DFT results

Within LDA, Sr5CaO6 (C2/m) (remark: doubtful: it includes the strain energy of another functional's geometry) is found to have a formation energy from the elements of -3.14 eV atom⁻¹. Within r²SCAN, a neutral Te-on-Zn antisite in Cd3Se2Te2Zn (#38) (32-atom supercell, elemental reference states) is found to have a defect formation enthalpy ΔH_f of 2.68 eV. As2Mn3O2Sr2 (#139) was studied in GGA-PBEsol, where its V/N equals 15.6 Å³/atom. Within BEEF-vdW, a (10-10) film of CoNiGe (about 11 Å thick (on the ordered crystal's own axes), with Ir for the outermost Co) (remark: doubtful) is found to have a near-Fermi-level density of states (DOS, window half-width ≈ 0.2 eV) of 0.976 states/eV per atom, a spin polarisation near the Fermi level of -12.38 % and a largest on-site spin moment of 0.709 μB. NpS2 (P4/nmm) was studied in PBEsol+SOC, where its near-Fermi-level density of states (DOS, window half-width ≈ 0.4 eV) equals 1.702 states/eV per atom, its largest on-site spin moment equals 3.104 μB and its highest atom-resolved orbital moment m_L in absolute value equals 2.696 μB. The (001) surface of ScTi3 (Pmmn) (20.9 Å film) was studied in HISS, where its vacuum work function equals 3.37 eV. Within r²SCAN, the (001) surface of AlNbO4 (aluminum niobate) (#13) (d_slab = 12.2 Å) is found to have an electron affinity (EA) of 3.81 eV. The (0001) surface of YPt2Pd3 (R-3m) (14.0 Å film) was studied in GGA-PBEsol, where its near-Fermi-level density of states (DOS, window half-width ≈ 0.2 eV) equals 0.887 states/eV per atom. Cu4Pd (#12) was studied in MEAM (force field) (remark: without LO-TO splitting), where its ω_max(Γ) equals 210 cm⁻¹. Within GGA-PBEsol, the (110) surface of GeIrY (#62) (d_slab = 5.4 Å) is found to have a surface formation energy of 1.88 J/m². The (110) surface of Hf2NiTi (#123) (d_slab = 4.4 Å) was studied in r²SCAN+rVV10, where its surface formation energy equals 1.87 J/m². Within PBEsol0+SOC, a neutral S-on-Te antisite (site 1 of 3) in In8Te3Se4S (Pm) (32-atom cell) is found to have a theoretical widest DOS gap near the Fermi level E_F of 1.470 eV and a theoretical energy gap between occupied and unoccupied states of 1.470 eV.